Relaxed structures from a DFT study of interstitial O near the interface of orthorhombic Hf0.5Zr0.5O2(100) on amorphous SiO2

They can include metastable forms and reference structures, such as a clean host or a free molecule. Learned potentials proposed many of the starting structures, and made any amorphous part.

A periodic cell (Hf50O349Si74Zr50, charge -1, net moment 1 μB), relaxed in HSE06:
523
Lattice="11.3553 11.343 0 -11.2586 11.343 0 0 0 25.8547" pbc="T T T"
O -2.628 5.858 0.004
O -2.386 11.971 0.05
O -4.822 12.553 0.033
O -2.519 17.236 0.036
O 2.964 5.933 0.098
O -1.553 7.911 0.093
O -0.017 10.091 0.091
O 3.08 17.335 0.055
O -1.427 19.279 0.131
O -6.219 7.62 0.211
O 5.024 7.648 0.215
O 7.341 8.872 0.172
O 6.827 12.383 0.218
O 0.095 21.476 0.236
O 0.435 6.733 0.309
O -3.936 8.857 0.314
O -8.71 10.924 0.344
O 9.409 13.194 0.31
O -6.029 15.591 0.324
O 0.58 18.116 0.325
O 2.499 10.867 0.363
O 4.995 15.497 0.397
Zr 2.446 13.063 0.932
Hf 1.405 16.325 0.915
Zr -2.164 4.102 0.982
Hf 1.167 4.947 1.005
Hf 3.616 9.248 1.034
Hf -7.586 9.28 0.958
Zr -8.799 13.119 0.978
Zr -4.379 10.829 1.141
Zr -1.988 15.595 1.184
Zr 4.69 5.849 1.309
Zr 0.035 8.472 1.311
Zr 6.855 10.65 1.336
Zr 4.73 17.177 1.341
Hf -0.85 11.746 1.373
Hf 5.967 14.116 1.352
Hf -5.243 14.17 1.365
Hf -3.043 18.786 1.387
Hf -3.047 7.368 1.452
Hf 10.548 11.867 1.46
O -0.888 13.844 1.546
Zr 0.137 19.771 1.464
O 8.817 10.755 1.78
O 4.283 12.976 1.781
O -6.964 13.095 1.829
O -0.366 3.74 1.884
O -4.679 6.144 1.863
O 1.933 8.446 1.894
O -4.691 17.652 1.944
O 2.106 20 1.887
O -2.567 10.498 1.968
O -5.857 10.115 2.323
O 2.003 14.655 2.31
O 5.254 10.109 2.383
O 7.695 14.665 2.45
O -0.132 16.08 2.4
O 0.938 1.072 2.478
O 2.024 3.368 2.474
O 0.984 12.344 2.462
O 2.998 16.931 2.52
O -2.396 5.567 2.622
O 3.13 5.57 2.583
O -7.017 7.865 2.626
O -1.387 7.879 2.638
O -3.549 14.723 2.553
O -1.509 19.29 2.623
O 4.197 7.872 2.658
O -0.276 10.17 2.727
O -4.689 12.395 2.68
O -2.493 17.025 2.664
O 6.513 12.353 2.77
O -0.209 21.533 2.803
O 0.701 6.212 2.947
O 7.413 8.846 2.888
O -5.986 15.487 2.977
O 5.263 15.501 2.961
O -1.504 1.637 3.108
O -3.77 8.446 3.123
O 3.007 10.764 3.078
O -8.22 10.884 3.083
O 0.71 18.337 3.058
O -1.516 12.807 3.191
Zr 0.227 14.157 3.438
Zr 0.25 2.838 3.628
Zr 2.443 7.337 3.632
Zr -6.604 11.902 3.607
Zr 4.612 11.869 3.617
Zr 2.567 18.835 3.644
Zr -4.241 5.134 3.667
Zr -4.233 16.512 3.716
Zr -2.074 9.659 3.792
Zr 9.265 9.689 3.772
Hf -0.886 17.487 3.933
Hf 3.426 4.091 4.006
Hf -5.594 8.611 3.962
Hf 5.643 8.629 3.961
Hf -9.999 10.927 4.029
Hf 1.234 10.903 3.993
Hf 8.002 13.158 4.025
Hf 3.427 15.459 3.989
Hf -0.997 6.293 4.058
Hf -3.387 13.198 4.113
O 3.548 13.393 4.442
O -5.476 6.53 4.496
O 5.837 6.596 4.528
O 1.264 8.793 4.52
O -7.692 13.379 4.5
O -0.944 4.241 4.555
O -3.218 11.119 4.583
O 8.121 11.135 4.561
O -1.021 15.438 4.572
O 1.508 20.294 4.65
O -6.198 10.37 5.008
O 5.077 10.367 5.027
O 0.535 12.685 5.006
O 0.528 1.3 5.056
O 2.781 5.83 5.103
O -1.707 8.066 5.128
O -4.006 14.948 5.136
O 7.338 14.91 5.059
O 2.837 17.217 5.06
O -1.656 19.465 5.1
O 1.692 3.572 5.241
O -2.83 5.82 5.246
O 1.708 14.956 5.176
O -2.753 17.181 5.247
O -7.297 8.114 5.272
O 3.939 8.113 5.268
O -0.582 10.387 5.297
O -5.082 12.672 5.331
O -0.518 21.733 5.314
O 6.244 12.652 5.354
O 7.008 8.851 5.643
O 0.218 6.539 5.737
O -4.314 8.846 5.713
O 2.477 11.14 5.723
O -6.568 15.645 5.721
O 4.704 15.615 5.684
O 0.226 17.837 5.697
O -8.774 11.174 5.764
O -2.152 13.35 5.808
O 9.231 13.385 5.764
Zr 2.331 13.197 6.247
Zr -2.193 4.08 6.313
Zr 4.582 6.377 6.297
Zr 0.089 8.638 6.285
Zr -4.448 10.904 6.305
Zr 6.867 10.907 6.287
Zr -8.929 13.184 6.302
Zr -2.152 15.438 6.332
Zr 4.639 17.697 6.272
Zr 0.129 19.976 6.259
Hf -3.17 7.434 6.616
Hf -7.662 9.698 6.607
Hf 3.645 9.716 6.608
Hf -0.897 11.992 6.614
Hf 10.426 11.99 6.625
Hf 1.418 16.497 6.643
Hf -3.1 18.788 6.58
Hf 1.375 5.147 6.666
Hf 5.888 14.241 6.651
Hf -5.414 14.268 6.697
O -4.876 6.249 7.121
O -4.824 17.614 7.127
O -0.354 4.009 7.191
O 1.931 8.601 7.152
O -2.628 10.85 7.21
O 8.683 10.875 7.202
O -7.118 13.14 7.231
O 4.165 13.114 7.175
O -0.302 15.354 7.187
O 1.98 19.926 7.17
O 0.833 1.163 7.61
O 5.404 10.261 7.64
O 0.873 12.507 7.58
O 3.145 5.695 7.694
O -1.4 7.975 7.676
O -5.912 10.258 7.652
O 7.665 14.798 7.719
O 3.194 17.031 7.672
O -1.346 19.32 7.663
O -0.269 10.241 7.835
O -3.64 14.803 7.764
O -0.214 21.576 7.839
O -2.527 5.706 7.86
O -7.026 8.002 7.876
O 4.275 8.012 7.872
O 2.045 14.761 7.917
O -2.479 17.062 7.857
O 1.995 3.423 7.955
O -4.734 12.522 7.988
O 6.562 12.532 7.985
O -3.779 8.586 8.347
O 7.53 8.609 8.317
O 0.815 17.637 8.338
O -1.53 1.792 8.43
O 0.768 6.297 8.353
O -8.228 10.845 8.393
O 3.075 10.843 8.378
O -1.48 13.131 8.435
O 5.288 15.336 8.407
O -6.016 15.357 8.431
Zr -4.363 5.239 8.912
Zr 2.508 7.458 8.885
Zr -2.075 9.757 8.896
Zr 9.234 9.758 8.886
Zr 4.786 12.008 8.944
Zr 0.234 14.251 8.941
Zr -4.308 16.602 8.921
Zr 2.557 18.799 8.877
Zr 0.185 2.903 8.958
Zr -6.514 12 8.969
Hf 1.226 10.844 9.141
Hf -1.086 6.442 9.192
Hf -10.078 10.84 9.152
Hf -1.035 17.788 9.184
Hf -5.6 8.726 9.29
Hf 5.715 8.735 9.279
Hf 7.98 13.292 9.347
Hf 3.474 15.406 9.338
Hf 3.427 4.063 9.366
Hf -3.324 13.298 9.361
O -5.595 6.634 9.693
O 5.71 6.648 9.697
O 1.221 8.794 9.664
O 1.274 20.134 9.674
O -0.979 4.381 9.84
O -0.938 15.723 9.83
O -2.988 11.306 9.999
O 8.313 11.307 9.984
O -7.708 13.339 10.015
O 3.595 13.34 9.99
O 0.651 1.235 10.11
O 0.71 12.582 10.09
O -6.118 10.492 10.245
O 5.189 10.5 10.227
O -1.648 19.526 10.242
O 2.742 5.855 10.264
O -1.695 8.181 10.251
O 2.793 17.192 10.252
O -2.887 5.997 10.407
O -0.58 10.406 10.367
O -3.953 15.081 10.426
O 7.359 15.073 10.407
O -2.836 17.346 10.406
O -0.536 21.747 10.369
O 1.613 3.568 10.635
O -7.404 8.227 10.563
O 3.9 8.235 10.559
O -5.053 12.824 10.642
O 6.252 12.827 10.632
O 1.66 14.913 10.613
O 7.031 8.987 10.943
O 0.021 6.584 11.019
O -4.278 8.985 10.957
O 4.719 15.674 11.041
O 0.069 17.925 11.012
O -2.143 2.24 11.145
O -9.03 10.865 11.135
O 2.279 10.87 11.121
O -6.588 15.683 11.059
O -2.095 13.586 11.151
Zr 0.133 8.695 11.447
Zr 4.515 17.771 11.446
Zr 0.18 20.036 11.448
Zr -2.259 4.302 11.492
Zr 4.465 6.439 11.452
Zr -9.079 12.914 11.517
Zr 2.233 12.917 11.5
Zr -2.207 15.65 11.492
Zr -4.564 10.989 11.689
Zr 6.747 10.994 11.671
Hf -1.288 11.779 11.664
Hf 10.028 11.78 11.666
Hf -3.067 7.584 11.837
Hf 1.29 16.635 11.844
Hf -3.019 18.933 11.835
Hf 1.236 5.291 11.858
Hf -5.347 14.418 12.111
Hf 5.96 14.414 12.097
O -4.916 6.405 12.159
O 6.393 6.41 12.161
O 1.818 8.274 12.302
Hf -7.961 9.518 12.328
Hf 3.349 9.53 12.315
O 1.862 19.607 12.308
O -0.443 4.021 12.524
O -0.382 15.362 12.508
O 0.271 1.51 12.601
O -2.854 11.156 12.612
O 8.455 11.15 12.598
O 0.323 12.853 12.587
O 3.006 5.851 12.836
O 3.057 17.191 12.829
O -1.407 8.21 12.885
O -0.344 10.362 12.941
O -1.362 19.554 12.887
O -0.294 21.703 12.947
O -2.521 5.833 12.989
O -7.803 12.362 12.979
O 3.515 12.361 12.962
O -2.472 17.177 12.988
O -6.148 10.421 13.082
O 5.167 10.42 13.068
O -5.188 12.639 13.144
O 6.131 12.638 13.131
O -6.682 7.763 13.191
O 4.626 7.768 13.191
O -3.803 15.183 13.233
O 7.506 15.181 13.219
O 1.887 3.311 13.269
O 1.957 14.641 13.251
Si 0.278 2.893 13.41
Si 0.345 14.238 13.391
O -4.01 8.31 13.538
O 7.298 8.319 13.532
Si -5.192 7.265 13.574
Si 6.118 7.271 13.573
O -6.729 14.792 13.572
O 4.589 14.789 13.567
O 0.803 5.879 13.78
Si -6.48 11.873 13.782
Si 4.839 11.873 13.768
O 0.854 17.211 13.769
Si -0.969 9.309 14.015
Si -0.923 20.651 14.021
Si -3.489 5.178 14.135
Si -3.437 16.527 14.14
O -8.595 9.876 14.201
O 2.717 9.888 14.19
Si 2.277 6.156 14.326
Si 2.325 17.492 14.32
Si 3.161 3.541 14.375
Si 3.221 14.875 14.372
O -4.808 6.046 14.616
O -4.754 17.401 14.619
O 0.308 8.765 14.824
O 0.349 20.099 14.831
O -0.277 2.68 14.862
O -0.173 14.05 14.857
O -2.104 9.614 15.123
O 9.199 9.62 15.127
O 2.896 4.917 15.172
O 2.525 7.471 15.207
Si 1.877 8.961 15.19
O 2.946 16.251 15.163
O 2.566 18.802 15.21
Si 1.918 20.294 15.202
O -6.53 12.015 15.41
O 4.805 12.016 15.396
O -2.605 4.987 15.471
O -8.416 13.721 15.457
O 2.92 13.718 15.469
O -2.549 16.34 15.473
O -10.891 11.637 15.983
O 0.396 11.653 15.993
Si -0.237 1.767 16.191
Si -0.188 13.138 16.183
O -1.776 7.352 16.434
Si -7.198 13.173 16.356
Si 4.154 13.174 16.354
O -1.753 12.986 16.538
O -6.219 14.467 16.538
O 5.127 14.476 16.525
O -1.765 18.712 16.463
Si -2.09 8.938 16.607
O 9.573 12.907 16.608
Si -2.061 20.304 16.62
Si -1.882 5.766 16.703
O 1.776 9.577 16.709
Si -1.862 17.123 16.723
O 1.82 20.907 16.723
O -0.486 5.014 17.035
O -0.468 16.378 17.085
Si 0.528 10.506 17.155
Si 0.579 21.85 17.164
O 0.555 2.642 17.294
O 0.588 13.996 17.31
O 7.555 14.361 17.343
O -3.52 9.123 17.394
O 7.765 9.182 17.401
O -0.868 9.684 17.385
O -3.795 14.371 17.361
O -0.821 21.031 17.389
Si 6.099 14.893 17.744
Si -2.552 13.493 17.838
Si -5.258 14.875 17.767
O 3.726 12.732 17.86
O -7.668 12.757 17.854
Si 8.776 13.485 17.881
Si -0.212 3.814 18.102
O -2.66 5.543 18.083
Si -0.188 15.158 18.129
O -5.219 16.455 18.136
O 6.158 16.471 18.123
O -2.68 16.896 18.077
O 0.793 11.339 18.521
O -10.527 11.375 18.518
O -3.081 12.194 18.616
O -1.551 3.094 18.698
O 8.216 12.255 18.743
O -1.535 14.427 18.695
Si 7.012 8.919 18.843
Si -4.193 8.88 18.872
Si -3.954 5.773 18.979
O 5.609 14.072 19.041
Si -3.98 17.148 18.956
O 5.395 9.046 19.126
O -5.752 14.029 19.054
O 7.243 7.378 19.204
O -5.796 9.045 19.183
O 0.661 4.321 19.332
O -3.967 7.343 19.26
Si -7.09 13.165 19.33
Si 4.305 13.169 19.329
O 0.694 15.648 19.362
O 1.254 6.878 19.684
O 1.369 18.195 19.702
O -3.44 9.897 19.874
O 7.686 9.941 19.893
O 0.517 9.339 20.03
Si 0.296 10.921 20.002
Si 8.513 11.315 20.016
Si -2.802 11.371 19.971
O 0.819 20.706 19.98
Si 0.371 22.233 19.995
O 10.051 10.959 20.136
O -6.727 11.8 20.083
O 4.763 11.857 20.122
O -1.238 11.265 20.241
O -3.823 5.002 20.382
Si 1.136 5.421 20.378
O 3.048 8.703 20.409
O -8 13.995 20.399
O 3.358 13.977 20.377
O -3.837 16.438 20.384
Si 1.233 16.738 20.392
O -8.111 8.569 20.497
Si 1.511 8.215 20.561
Si -6.515 8.758 20.631
Si 4.657 8.773 20.569
Si 1.679 19.52 20.58
O 2.597 5.083 20.934
O 2.708 16.392 20.915
O 1.103 11.686 21.148
O -10.372 11.736 21.211
O -3.437 12.216 21.158
O -6.225 15.722 21.217
O 5.16 15.659 21.244
O 5.193 7.435 21.308
O 8.128 12.135 21.326
Si 3.533 3.893 21.442
O -5.889 7.452 21.352
Si 3.643 15.205 21.429
O 0.156 5.516 21.666
O -6.186 9.944 21.689
O 5.054 9.905 21.657
Si -6.656 11.479 21.674
Si 4.76 11.476 21.699
Si 6.685 15.889 21.675
Si -4.71 15.987 21.657
O 0.277 16.843 21.696
O 1.02 7.937 22.082
O 1.077 19.292 22.072
O 7.328 14.522 22.214
O -4.062 14.621 22.171
Si -4.139 13.032 22.325
O -8.073 11.624 22.374
O 3.354 11.743 22.387
O -5.659 12.502 22.42
Si 7.342 12.936 22.449
O 5.847 12.338 22.522
Si -9.628 11.904 22.627
Si 1.775 11.907 22.582
O -4.679 5.694 22.815
Si 0.447 6.61 22.837
O -4.74 17.133 22.798
Si 0.557 17.956 22.85
Si -5.655 6.984 22.884
Si 5.481 7.034 22.856
O 3.314 3.636 23.029
O 3.418 14.942 23.013
O 1.386 2.045 23.22
O 1.448 13.381 23.162
O 4.118 6.669 23.61
O 4.289 18.017 23.582
O -0.887 6.739 23.726
O 6.181 8.237 23.706
O -10.11 10.827 23.746
O 1.286 10.804 23.674
O -3.321 12.746 23.667
O 1.647 6.205 23.818
O -4.919 8.137 23.768
O 8.153 12.705 23.829
O 1.801 17.587 23.791
O -0.756 18.04 23.774
Si 2.571 14.11 24.117
Si 2.501 2.801 24.164
Si 2.868 6.901 24.638
Si 3.031 18.293 24.582
O 3.373 13.011 24.96
O -7.898 13.083 24.997
O 2.903 19.812 25.091
O 2.73 8.423 25.153
Si -5.258 8.636 25.25
Si 5.932 8.689 25.22
Si -3.379 13.013 25.228
Si -1.065 6.393 25.317
Si -10.107 10.989 25.345
Si 1.173 10.964 25.264
Si 8.022 13.207 25.335
Si -0.934 17.761 25.377
O 1.879 3.524 25.539
O -5.939 10.077 25.526
O 1.941 14.861 25.458
O -0.586 4.763 25.57
O 5.255 10.096 25.636
O 0.621 12.421 25.747
O 7.529 14.711 25.672
O -0.459 16.101 25.69
O 0.633 1.124 25.821
O -3.3 14.504 25.83
